gaseous SiF2(OSiMe3)⁻, singlet, anion of: difluoro(trimethylsiloxo)silicon by ωB97X-D3(BJ) → shortest Si-F distance (center to ligand) 1.684 Å, longest Si-F distance (center to ligand) 1.696 Å, Si-O distance (center to ligand) 1.720 Å, F-Si-F angle (at the central atom) 96 degrees, smallest F-Si-O angle (at the central atom) 97 degrees, largest F-Si-O angle (at the central atom) 98 degrees
gaseous SiF3(dmae)⁺, doublet, rearranged, cation of: (2-dimethylaminoethoxy)trifluorosilane by ωB97X-D3(BJ) → shortest Si-F distance 1.564 Å, Si-O distance 1.621 Å, Si-N distance 3.697 Å
gaseous SiF3(OtBu)⁺, doublet, cation of: (tert-butoxy)trifluorosilane by ωB97X-D3(BJ) → shortest Si-F distance (center to ligand) 1.551 Å, longest Si-F distance (center to ligand) 1.565 Å, Si-O distance 1.674 Å, smallest F-Si-F angle 111 degrees, largest F-Si-F angle 113 degrees, smallest F-Si-O angle 105 degrees